{"formula": "[In(CH4N2O)(H2O)5]3+ in water", "case": "octahedral, singlet, ligand bound by 1 carbonyl O; ligand, in any protonation state: urea", "xc": "ωB97M-V/SMD//B3LYP-D4 with no outer waters", "Wiberg bond order from In to the ligand's carbonyl O": 0.41, "minimum indium–water Wiberg bond index": 0.30, "maximum In–OH₂ Wiberg bond index": 0.32}